Simulation summary

Task: estimate the r2SCAN+rVV10 result for the reaction [C2H5O]* + HfI4 → I* + [C2H5O]HfI3 at a full inhibitor layer of ethanol (bound by EtOH → C2H5O* + ½ H2; 5.7 per nm²) on clean Ru(0001) (cell footprint 1.57 nm²) (remark: not checked against measurements).
Answer: reaction energy before product desorption, relative to the separated reactants -1.63 eV

Task: estimate the rev-vdW-DF2 result for the surface reaction CH$_{2}$CH(O)CHCH_ads → CH$_{2}$CH(O)CHC_ads + H_ads on single-crystal Ir(111) (remark: not checked against measurements).
Answer: ΔE$_{r}$ (each adsorbed species calculated separately) -0.38 eV

Q: What does optB88-vdW//rev-vdW-DF2 give for the dissociation of adsorbed Al(CH3CH(CH2)CH3)Cl2 into adsorbed AlCl2 and adsorbed CH3CH(CH2)CH3 on Al/Rh-terminated RhAl(110) (remark: this method puts whole depositions too far uphill)?
A: The ΔE$_{r}$ (each adsorbed species calculated separately) is 0.17 eV.

Task: estimate the RPBE//rev-vdW-DF2 result for the reaction CHC* → CH* + C* on Ni(111) (remark: not checked against measurements).
Answer: ΔE$_{r}$ (each adsorbed species calculated separately) 0.50 eV